Computed values

compound & symmetry & functional & result & experimental value \\
\hline
La8Sn5Te & I-4, No. 82 & r2SCAN & per-atom electron population of the occupied Sn(5p) states 3.0; EF-referenced center of mass of the occupied Sn 5p partial DOS -1.60 eV; per-atom electron population of the occupied Te(5s) states 1.6; EF-referenced center of mass of the occupied Te 5s partial DOS -12.10 eV; per-atom electron population of the occupied Te(5p) states 4.4; EF-referenced center of mass of the occupied Te 5p partial DOS -3.97 eV & - \\
apatite-type Pb5(PO4)3I & - & r2SCAN & heat of formation -2.0 eV/atom & - \\
Sc2Zn3Al & P6_3/mmc, No. 194 & r2SCAN & ε2^inter(3 eV) 9.0; ε2^inter(5 eV) 13 & - \\
BiAlSe & P2_1/m, No. 11 & r2SCAN+rVV10 shifted to the HSE06 gap & refractive index for 589 nm light polarised parallel to the b-axis 3.44; n(589 nm) at 43° from the a axis 3.48; refractive index at 589 nm at 28° to the c axis 3.82 & - \\
C6H5BrN2O & P2_1/c, No. 14 & r2SCAN+rVV10 & closest H–N contact distance 1.02 Å; closest C–H contact distance 1.08 Å; closest C–O contact distance 1.24 Å; closest C–N contact distance 1.31 Å; closest C–Br contact distance 1.92 Å & - \\
TbPaGe2O8 & I-4m2, No. 119 & r2SCAN shifted to the HSE06 gap & n∞ 1.93; high-frequency dielectric constant 3.71; optical constant n at 589 nm 1.96; optical birefringence (λ → ∞) 0.081; 589 nm birefringence 0.087; νd 34 & - \\
Y4InTe2 & Cmcm, No. 63 & r2SCAN+rVV10 & heat of formation -1.0 eV/atom & - \\
PbSe & P6_3/mmc, No. 194 & r2SCAN+rVV10 shifted to the HSE06 gap & real part of the refractive index at 589 nm with the electric field perpendicular to c 4.68; RI at 589 nm (along c) 6.38 & PbSe (NaCl-type, Fm-3m): refractive index 4.54 (at 6000 nm); PbSe (rock-salt, Fm-3m): refractive index 4.85 (near infrared) \\
Pd9AgBi2 & P4/mmm, No. 123 & r2SCAN & Pd 4d PDOS at EF (states/eV/Pd atom) 0.55; Ag 4d PDOS at EF (states/eV/Ag atom) 0.082; Bi 6s PDOS at EF (states/eV/Bi atom) 0.044; Bi 6p PDOS at EF (states/eV/Bi atom) 0.24 & - \\
HfMnAu6 & C2/m & r2SCAN & density of states at the Fermi level with spin-orbit coupling 0.34 per eV per atom & - \\
Sc3AgGa2 & P-3m1 & r2SCAN & closest Sc–Ga contact distance 2.85 Å; closest Sc–Ag contact distance 2.88 Å & - \\
Sr4N2BrCl & P2/m & r2SCAN shifted to the HSE06 gap & energy at which direct absorption first reaches 1 per micrometre 2.94 eV; theoretical offset of the absorption onset above the band gap 0.04 eV; energy at which direct absorption first reaches 10 per micrometre 3.65 eV; 589 nm absorption coefficient due to k-conserving transitions 0.00 per μm; photovoltaic efficiency limit of a 0.5 μm film from direct optical transitions 5.3 % & - \\